r²SCAN with a full core hole gives an O atom (neighbours Ga at 1.86 Å (which has 4 O), Zn at 1.91 Å (4 O), In at 2.13 Å (3 O); 3.41 Å from the defect) at an O vacancy (charge 0; the missing O was bonded to 1 In, 1 Ga and 2 Zn; nearest metals In at 1.5 Å, Zn at 2.2 Å, Zn at 2.3 Å, Ga at 2.7 Å and Zn at 3.5 Å) in a-In–Ga–Zn–O with cation ratio In:Ga:Zn = 1:1:2 (remark: such values missed their lab check; a learned potential made the glass) a ΔE_onset (O K-edge XAS, relative to the same atom without the defect) of 0.80 eV and an O K-edge absorption centroid shift relative to the same atom without the defect of 0.01 eV. r²SCAN with a full core hole gives an O atom (of a hydroxyl; neighbours Zn at 2.04 Å (which has 5 O), Zn at 2.09 Å (4 O), In at 2.15 Å (6 O); H at 1.028 Å; 1.03 Å from the defect) at interstitial H (charge +1; as a hydroxyl; nearest metals Zn at 2.5 Å, Zn at 2.7 Å, In at 2.7 Å, Zn at 2.7 Å and Ga at 2.8 Å) in a-In–Ga–Zn–O with cation ratio In:Ga:Zn = 1:3:6 (remark: such values missed their lab check; a learned potential made the glass; includes a lasting rearrangement of the glass) a ΔE_onset (O K-edge XAS, relative to the same atom without the defect) of 1.03 eV and an O K-edge absorption centroid shift relative to the same atom without the defect of 1.01 eV.